According to rMS-RPBEl, SrPtPoO6 (space group P312) (remark: doubtful: it includes the strain energy of another functional's geometry) has a formation energy of -1.10 eV per atom.

According to r2SCAN+SOC, the (1 0 0) facet of Au6La (space group C2/c) (film 7.7 angstroms in thickness) has a work function of 4.68 eV.

At the OFR2 level, a neutral Si-site vacancy (next to 1 Ni, 3 Si and 3 Ti) in Ni2Si6Ti (space group P-3m1) (relative to the pure elements, supercell of 36 atoms) (remark: doubtful: it includes the strain energy of another functional's geometry) shows a formation energy of 1.11 eV.

According to r²SCAN, a neutral Mn-site vacancy in Fe2MnNi (space group P3m1) (36 atoms per supercell) (remark: doubtful: the cells may differ in a second way, such as a distortion that only some of them made, so their differences needn't come from the stated change) has a mean outward shift of the defect site's first shell of neighbours of -0.017 Å and a largest shift of a host atom of 0.119 Å.

At the HSE06 level, a neutral Sn vacancy in Nb2Sn (space group I4/mmm) (27-atom cell, Nb-rich) (remark: doubtful: it includes the strain energy of another functional's geometry) shows a formation energy of 3.30 eV.

According to HSE06, a neutral Ca vacancy in BaCa3Pd (space group Pm-3m) (35-atom cell, from the pure elements) (remark: doubtful: it includes the strain energy of another functional's geometry) has a formation energy of 1.22 eV.

According to PBEsol, a neutral Ge-site vacancy (next to 5 Ge, 3 Mo and 2 Ti) in Ge4MoTi (space group C2/m) (36 atoms per supercell) has a density of states within about 0.4 eV of the Fermi level of 0.503 states/eV per atom.

According to optB86b-vdW, Zr replacing Sc (site 1 of 2) in GeMgO6Sc2 (space group R3) (1 in every 14 substituted) (remark: doubtful: the moment doesn't fit the electron count, so bands are partly filled on this k-mesh) has a calculated widest gap near the Fermi level of 4.290 eV and a calculated gap between filled and empty levels of 0.000 eV.

According to LDA, a neutral As vacancy (site 4 of 4) in As2OS2 (space group P1) (30-atom cell) has a calculated widest gap near the Fermi level of 0.949 eV and a calculated gap between filled and empty levels of 0.109 eV.

According to r²SCAN, K2Cd3SnP4 (space group Cm) has a volume of 26.1 Å³ per atom.

At the HSE06 level, MgPd6Zn5 (space group Cmmm) shows a density of states within about 0.4 eV of the Fermi level of 0.196 states/eV per atom.

At the PBEsol+DMFT level, Ta substituting for Ba in BaNiO3 (space group P63mc) (1 in 6) shows a largest lasting moment of a d shell in the paramagnet of 0.993 μB and a largest instantaneous moment of a d shell of 1.345 μB.